Simulation summary

formula  case  functional  remark  initial-state ΔBE(In 1s) vs. the In mean in the defect-free film [eV]  In 1s binding energy shift in the initial-state approximation, relative to the same atom without the defect [eV]
amorphous In-Ga oxide (In:Ga = 2:1)  In atom (bonded to 7 O; 3.80 Å from the defect) at an O vacancy holding one H (charge -1; as H on metal; the missing O was bonded to 1 In and 2 Ga; nearest metals Ga at 1.7 Å, Ga at 1.9 Å, In at 1.9 Å, In at 3.2 Å and In at 3.3 Å)  r2SCAN  not checked against measurements; a learned potential made the glass; it may ionize in a larger cell; metals trap two of the electrons, and in HSE06 such forms are almost never as stable as charge +1; without the cell's charged background, about 0.2 eV higher per unit of positive charge; with the core hole its sign may differ  -0.11  -0.04
amorphous In-Zn oxide (In:Zn = 2:1)  In atom (bonded to 5 O; 3.51 Å from the defect) at interstitial H (charge +1; as a hydroxyl; nearest metals In at 2.7 Å, In at 2.8 Å, Zn at 2.8 Å, In at 2.9 Å and In at 3.1 Å)  r2SCAN  not checked against measurements; a learned potential made the glass; without the cell's charged background, about 0.2 eV higher per unit of positive charge; with the core hole its sign may differ  -0.31  0.03
amorphous In2O3 (a-In2O3)  In atom (bonded to 5 O; 3.96 Å from the defect) at an O vacancy holding one H (charge -1; as H on metal; the missing O was bonded to 4 In; nearest metals In at 1.9 Å, In at 2.2 Å, In at 2.4 Å, In at 2.4 Å and In at 3.4 Å)  r2SCAN  not checked against measurements; a learned potential made the glass; it may ionize in a larger cell; metals trap two of the electrons, and in HSE06 such forms are almost never as stable as charge +1; includes a lasting rearrangement of the glass; without the cell's charged background, about 0.2 eV higher per unit of positive charge; with the core hole its sign may differ  -0.23  0.01